DFT results

- gas-phase dissociation GeEt3Cl⁺ → GeEt3⁺ + Cl: ωB97M-V//ωB97X-D3(BJ) (remark: not checked against measurements) ΔE_diss(0 K) 1.73 eV
- dissociation of gaseous Mo(SiH3)F5 into MoF5 and SiH3: PBE0-D3(BJ)//ωB97X-D3(BJ) (remark: not checked against measurements) BDE at 0 K 0.89 eV